First-principles data

| compound | space group | system | method | mean hole mass by G0W0 [mₑ] |
|---|---|---|---|---|
| strontium lead tantalum oxide Sr7PbTa16O48 | Cm | start: r²SCAN, carriers: holes | G0W0@r2SCAN, with spin-orbit coupling where it matters, averaged at 300 K, over all directions | 26.77 |
| Mg7In8SnSe16S4 | P3m1 | start: HSE06, carriers: holes | G0W0@HSE06, with spin-orbit coupling where it matters, averaged at 300 K, over all directions | 0.85 |
| tetragonal BaO2 | I4/mmm | start: r²SCAN, carriers: holes | G0W0@r2SCAN, with spin-orbit coupling where it matters, averaged at 300 K, over all directions | 2.81 |
| alpha-BeO | - | start: r²SCAN, carriers: holes | G0W0@r2SCAN, with spin-orbit coupling where it matters, averaged at 300 K, over all directions | 1.56 |